Computed values

CdMgO2 (R-3m)
functional: PBE
formation energy: -1.79 eV per atom

O2Ti(B), (110) surface plane, 10.7 Å film
functional: SevenNet-l3i5 (machine-learned potential)
surface energy: 0.58 J/m²
expt.: TiO2 (rutile, P42/mnm): mean surface energy = 2.2 J/m² (surface enthalpy)

Br3CdRb (Pm-3m)
functional: AM05
highest zone-centre vibration of the computed cell: 176.7 cm⁻¹

Si7Ge (R3)
functional: MACE-MPA-0 (machine-learned potential)
formation energy: 0.15 eV per atom

O4TaV (Cmmm), (100) surface plane, 6.6 Å film
functional: PBEsol
mean distance to the nearest neighbour: 1.878 Å
distance between the film's outermost nuclei: 6.033 Å
shortest distance between two atoms: 1.777 Å

AsSSe2Tl3 (Cm)
functional: PBEsol
volume: 26.9 Å³ per atom

Pd2ScSn2Ta (R3m), (11-20) surface plane, 6.7 Å film
functional: PBE
work function: 4.29 eV

B2 AlCo, (110) surface plane, 12.1 Å film
functional: PBEsol
density of states within about 0.2 eV of the Fermi level: 0.545 states/eV per atom